Calculated properties

CoH(PF3)4* ⟶ CoH(PF3)3* + PF3* on Co/Si-terminated CoSi(100) with a prior PF3 areal density of 2.6 per nm², surface cell area 1.56 nm²
functional: harmonic transition-state theory on r2SCAN+rVV10//rev-vdW-DF2
remark: the same calculation in rev-vdW-DF2 missed its lab check on clean surfaces' barriers; the energy of spin polarization is rev-vdW-DF2's; an earlier saddle may be higher; the slab's lower magnetic state isn't used; may be too fast, as any rise to the separated fragments isn't counted
log10 of the forward rate constant in s⁻¹ (200 °C): 12.6
log10 of the forward rate constant in s⁻¹ (300 °C): 12.6
log10 of the forward rate constant in s⁻¹ (400 °C): 12.6